DFT results

| compound | symmetry | case | functional | remark | result |
|---|---|---|---|---|---|
| clean (110) surface of molybdenum | - | O atom (bonded to C, and to 2 Mo of the surface; one of 2 alike) of intact adsorbed Cr(CO)6, at a coverage of 0.89/nm² | r2SCAN ΔSCF on r2SCAN+rVV10 geometries | not checked against measurements | O 1s binding energy shift relative to O bonded to C in gas-phase Cr(CO)6 (work function of the adsorbate-free surface added) -4.00 eV; O 1s BE shift, initial-state part (adsorbate-free surface WF added, reference: O bonded to C in gas-phase Cr(CO)6) -0.85 eV; O 1s BE shift due to final-state effects, referenced to O bound to C in Cr(CO)6 vapor (WF of the adsorbate-free surface added to the BE) -3.15 eV |
| O-deficient site (V_O) with added N close to the a-SiO2/a-InGaZnO4 interface | - | in the amorphous InGaZnO4, 2.2 Å away from interface 2 | r²SCAN | one site in one model; includes a wider rearrangement of the stack; an unsure charge correction; not checked against measurements | binding energy Eb referenced to an isolated N atom, positive for a bound state, with the defect charge unchanged at +1 3.59 eV |
| 4H-SiC | P63mc | Pd on Si's site, 4H polytype, charge +1, spin 1/2, on the hexagonal site of Si, about C3v symmetry, nucleus: Si with 4 C at 1.88 to 1.89 Å, 4.63 Å from the atom with the most spin, mean of 3 alike | PBEsol on HSE06 geometries | - | net spin within the atom's Voronoi cell 0.004 electrons |
| bare Ru(0001) | - | band of the skeletal bend at N bonded to two C and two Ru (mixed with the skeletal bend at Ru bonded to N and 9 Ru; the 3rd highest in wavenumber of 3 such; one mode per cell) at the reacting site before the step NMe2* → MeN=CH2* + H* (earlier: NMe2 is adsorbed alone), 1.0 nm² cell | r2SCAN+rVV10 | not checked against measurements | out-of-plane IR intensity per cell 0.2 km/mol |
| dissociation of adsorbed Ni(CO) into adsorbed Ni and adsorbed CO on Al/Ni-terminated NiAl(110) precovered with 4.3 Al(CH3)/nm² | - | supercell area of 0.94 nm² | RPBE//rev-vdW-DF2 | this method puts whole depositions too far uphill | ΔEr (each adsorbed species calculated separately) 0.60 eV |
| O-vacancy–2H complex near the interface of an orthorhombic Hf0.5Zr0.5O2(100) layer on amorphous SiO2 | - | in the amorphous SiO2, 0.6 Å away from interface 1 | HSE06 | one site in one model; includes a wider rearrangement of the stack; the passivant doesn't stay bonded at the defect; not checked against measurements | binding energy (positive if bound) relative to 2 separate atoms of interstitial H 2.8 Å into the amorphous SiO2 (Fermi level at the VBM of orthorhombic Hf0.5Zr0.5O2) -0.01 eV; binding energy (positive if bound) relative to 2 separate atoms of interstitial H 2.8 Å into the amorphous SiO2 (Fermi level at mid-gap of orthorhombic Hf0.5Zr0.5O2) -0.01 eV |
| aqueous cleavage of the Si-N bond of Si(OSiH3)2(NH2)-NHSiH3 (a cluster model of silicon oxynitride) by HO2⁻ (keeping its O-O bond) | - | 3 additional explicit water molecules, 1 M etchant, associative mechanism | r2SCAN-D4/SMD//B3LYP-D4 | this method missed its lab check; the vibrations don't confirm a saddle | G(TS1) − G(separated reactants) for Si–O formation at 25 °C 31.3 kJ/mol |
| Ir(cod)Cp adsorbed on Ir(211) precovered with 7.7 O per nm² | - | 1.82 nm² cell, cod: 1,5-cyclooctadiene | rev-vdW-DF2 | this method missed its lab check on clean surfaces | formation energy (against Ir(cod)Cp(g)) -1.97 eV |